When polar Pca2₁ ZrO$_{2}$ with cation-site La and anion-site Cl fractions of 3.12% and 1.56% respectively (stress-free, one quasi-random Zr31LaO63Cl cell) is calculated with HSE (remark: not checked against measurements), the average ion-clamped dielectric constant ε$_{∞}$ is 4.69.

We ran DD-RSH-CAM on substitutional Hf on the In site in cubic ordered In$_{0.75}$Al$_{0.25}$As (#215) (an ordered alloy) (remark: this method missed its lab check) and found that its most positive stable charge is 1 e and its lower limit of the stable charge states is 0.00 e.

When Na in an interstitial position in ceria (CeO$_{2}$) (#225) (with the pure elements as reservoirs) is calculated with rev-vdW-DF2 with HSE06 band edges (remark: a lower state may be missing; not checked against measurements), the formation energy for E$_{F}$ in the middle of the band gap is -0.12 eV and the ground-state defect charge for E$_{F}$ − E$_{V}$ = E$_{g}$/2 is 1 e.

When a Ga-vacancy complex in c-Si (net spin 1 μB at charge 0 and 2 μB at charge -1) is calculated with HSE (remark: the spin is unsure; such values missed their lab check), the relaxation energy in charge state 0, from the equilibrium geometry of charge state -1 is 0.16 eV, the Huang–Rhys S of the final charge state 0 after a vertical transition at the geometry of charge state -1 is 14, the effective vibrational energy ħΩ of the charge 0 state along the 0/-1 configuration coordinate is 11 meV, the relaxation energy in charge state -1, from the equilibrium geometry of charge state 0 is 0.22 eV, the Huang–Rhys S of the final charge state -1 after a vertical transition at the geometry of charge state 0 is 16 and the effective vibrational energy ħΩ of the charge -1 state along the 0/-1 configuration coordinate is 14 meV.

When the model's 25 O atoms bonded to two Si in the amorphous Si2N2O in a stack of Si$_{2}$N$_{2}$O layer on the (001) surface of silicon is calculated with PBEsol on HSE06 geometries (remark: atoms' shifts narrowly missed their lab check; one small model of the interface), the mean initial-state O 1s binding energy shift relative to the average in the amorphous Si$_{2}$N$_{2}$O interior is 0.27 eV, the lowest initial-state shift ΔE$_{B}$ of the O 1s level relative to its mean in the interior of the amorphous Si$_{2}$N$_{2}$O is -0.25 eV and the maximum O 1s binding-energy shift in the initial-state approximation, referenced to the mean in the amorphous Si$_{2}$N$_{2}$O interior is 0.68 eV.

When gaseous Ta(O)Me2 (name: dimethyloxotantalum) is calculated with binary-encounter-Bethe (BEB) theory on Hartree-Fock orbitals with an ωB97M-V threshold (remark: not checked against measurements; Hartree-Fock's electronic state may differ from DFT's), the total electron ionization (EI) cross-section maximum is 11.9 Å² and the electron impact energy at maximum σ$_{ion}$ is 76 eV.

We ran rev-vdW-DF2 on the reaction SiH2Br2* → SiHBr2* + H* on Si-terminated TaSi2(10-12) (remark: it probably has a faster way to split) and found that its silicon-hydrogen distance in the activated complex (bond being broken) is 1.99 Å, its modulus of the imaginary harmonic frequency of the transition structure on a rigid slab is 379 1/cm, its net Bader charge of the adsorbate at the transition state is -0.75 e and its zero-point vibrational energy correction to the forward reaction barrier is -0.05 eV.

We ran detailed balance with unit sticking on r2SCAN+rVV10//rev-vdW-DF2 on CH$_{3}$C(O)CHCCH$_{2}$ adsorbed on the Mo (321) facet (remark: the same calculation in rev-vdW-DF2 missed its lab check on binding energies) and found that its log10 of the thermal desorption rate constant k$_{des}$ in s⁻¹ at 200 °C is -34.3, its log10 of the thermal desorption rate constant k$_{des}$ in s⁻¹ at 300 °C is -24.8 and its log10 of the thermal desorption rate constant k$_{des}$ in s⁻¹ at 400 °C is -18.1.